* Sr2AsI (R-3m): G0W0@r2SCAN minimum direct G0W0 band gap (r2SCAN starting point) 2.89 eV, G₀W₀/r²SCAN gap difference Eg(direct) − Eg(fundamental) 0.11 eV
* Tm2CdS4 thiospinel: G0W0@r2SCAN (remark: 4f levels left out) minimum direct G0W0 band gap (r2SCAN starting point) 2.79 eV, G₀W₀/r²SCAN gap difference Eg(direct) − Eg(fundamental) 0.00 eV [measured: optical gap 2.4 eV (spinel, approximate, optical absorption)]
* KCaCl3 (R3c): G0W0@r2SCAN minimum direct G0W0 band gap (r2SCAN starting point) 8.64 eV, G₀W₀/r²SCAN gap difference Eg(direct) − Eg(fundamental) 0.00 eV
* CsCl-type RbBr: G0W0@r2SCAN minimum direct G0W0 band gap (r2SCAN starting point) 7.27 eV, G₀W₀/r²SCAN gap difference Eg(direct) − Eg(fundamental) 0.16 eV [measured: RbBr (NaCl structure, Fm-3m): band gap 7.2 eV]
* Ca3InAs3 (Pnma), start: r²SCAN: G0W0@r2SCAN minimum direct G0W0 band gap (r2SCAN starting point) 1.62 eV, G₀W₀/r²SCAN gap difference Eg(direct) − Eg(fundamental) 0.00 eV
* BaP2O6 (Pc), start: r²SCAN: G0W0@r2SCAN minimum direct G0W0 band gap (r2SCAN starting point) 8.77 eV, G₀W₀/r²SCAN gap difference Eg(direct) − Eg(fundamental) 0.00 eV
* CsTbZnSe3 (Cmcm): G0W0@r2SCAN (remark: 4f levels left out) minimum direct G0W0 band gap (r2SCAN starting point) 3.79 eV, G₀W₀/r²SCAN gap difference Eg(direct) − Eg(fundamental) 0.00 eV
* BaBeSiO4 (P63), start: r²SCAN: G0W0@r2SCAN minimum direct G0W0 band gap (r2SCAN starting point) 7.60 eV, G₀W₀/r²SCAN gap difference Eg(direct) − Eg(fundamental) 0.13 eV